Calculated properties

With RPBE on r2SCAN geometries, we obtain for tantalum-site ruthenium ($\mathrm{Ru_{Ta}}$) in Ta$_4$N$_5$ (space group I4/m, tetragonal) (remark: not checked against measurements) a Ru impurity formation energy, referenced to bulk Ru and bulk Ta of 3.74 eV. Calculations on aluminum-site antimony ($\mathrm{Sb_{Al}}$) in Al$_3$Sc (space group Pm$\bar{3}$m, cubic) with DFT (r2SCAN) (remark: not checked against measurements) yield a Sb impurity formation energy, referenced to bulk Sb and bulk Al of 0.90 eV. With RPBE on r2SCAN geometries, we obtain for carbon-site gallium ($\mathrm{Ga_{C}}$) in NbC (space group Fm$\bar{3}$m, cubic) (remark: not checked against measurements; the ideal crystal is unstable in this method) a dissolution energy of Ga with bulk Ga and diamond as reference states of 3.63 eV. With RPBE on r2SCAN geometries, we obtain for a substitutional chromium impurity ($\mathrm{Cr_{Ta}}$) in Ta (space group Im$\bar{3}$m, cubic) (remark: not checked against measurements) a solution energy of Cr relative to bulk Cr of 0.38 eV. Calculations on the bound Ar–vacancy pair, with the vacancy on the Al site, in Ti$_2$AlC (space group P6$_3$/mmc, hexagonal) (Ar coordinated by 6 Ti and 6 Al, vacancy formation energy included, Ar referenced to Ar gas and removed Al to elemental Al) with RPBE on rescaled r2SCAN geometries (remark: not checked against measurements) yield a solution energy without ZPE correction of 5.30 eV and a solution energy including r2SCAN zero-point energy of 5.33 eV. With optB86b-vdW on r2SCAN geometries, we obtain for silicon-site antimony ($\mathrm{Sb_{Si}}$) in Mo$_3$Si (space group Pm$\bar{3}$n, cubic) (remark: not checked against measurements) a Sb impurity formation energy, referenced to bulk Sb and bulk Si of 1.90 eV. With r2SCAN+rVV10 on rescaled r2SCAN geometries, we obtain for a boron interstitial ($\mathrm{B_{i}}$) in CoSi (space group P2$_1$3, cubic) (lowest-energy site, B coordinated by 3 Si and 4 Co, referenced to α-rhombohedral B) (remark: not checked against measurements) a solution energy without ZPE correction of 2.97 eV. With r2SCAN+rVV10 on rescaled r2SCAN geometries, we obtain for the bound F–vacancy pair, with the vacancy on the Ta site, in TiTaN$_2$ (space group I4$_1$/amd, tetragonal) (neighbours of F: 6 N, 2 Ta, 1 Ti, one host Ti hopped from its site into a site of Ta, vacancy creation counted, F from F$_2$ gas, removed Ta to the pure element) (remark: not checked against measurements; the real crystal is probably full of vacancies, unlike this ideal one) a solution energy without ZPE correction of -1.10 eV and a solution energy including r2SCAN zero-point energy of -1.05 eV.